formula & symmetry & system & functional & result \\
\hline
molybdenum ditelluride & - & 2D sheet & Stillinger-Weber (force field) & average in-plane Young's modulus of the sheet 80.46 N/m \\
Ga2 In3 La3 Tl1 & P-6, No. 174 & - & PET-OMAD-S (machine-learned potential) & lowest q = 0 optical phonon frequency ν$_{opt}$ (minus sign if imaginary) 41.98 cm⁻¹ \\